Simulation summary

## O on C's site near the interface of nitrided SiO2 on the polar faces of 4H-SiC, 4H-SiC (0001) Si-face/SiO2 after nitridation, interface 1, 6.8 Å into the 4H-SiC
r2SCAN results
remark: one site in one model; shallow levels aren't counted
stable charge state at the VBM of 4H-SiC: 2 e
thermodynamically stable charge state with the Fermi level at the 4H-SiC CBM: 0.00 e